mBJ gives Pb2Sn2S3Te in Pmm2 (-1.2% uniaxial strain along [100]) (remark: doubtful: the gap is so narrow that the bands may be crossed or inverted) a calculated direct gap E$_g$,dir of 0.049 eV.
LDA gives CuNi$_6$Ir in P4/mmm, No. 123 a magnetic moment per atom of 0.25 μ_B/atom.
rVV10 predicts that CH$_4$N$_2$Se in P2$_1$2$_1$2, No. 18 (at 3 GPa) has a volume of 10.1 A^3/atom.
rVV10 gives C$_4$H$_{10}$Se in P1, No. 1 a crystallographic density D$_x$ of 1.639 g/cm³, a nearest-neighbor distance averaged over all atoms of 1.152 Å, an a of 4.973 Å, a unit cell dimension b of 5.260 Å, a c-axis length of 10.69 Å and an average distance from the Se site to its first coordination shell of 1.491 Å.